Al₂Ru (I4/mmm, No. 139), -2.25% [110] uniaxial strain | vdW-DF2 (remark: without LO-TO splitting) | top optical phonon 413 cm⁻¹
TiMoGeC3 (P3m1), -1.6% biaxial strain in the (0001) plane | LDA | computed band gap 0.00 eV
YRhC2 (Amm2) | OFR2 | volume 13.1 Å³ per atom
AuCa₂As (Fm-3m, No. 225), using the Ca₂AuSb cell parameters | r2SCAN | computed smallest direct gap 0.467 eV